Calculations on Pa2H2Te3 in Immm with r2SCAN yield a V/N of 23.0 Å3/atom.
With r2SCAN, we obtain for AlCu$_{2}$GaNi$_{2}$Zr$_{2}$ in P$\bar{4}$m2 a V/N of 14.4 Å3/atom.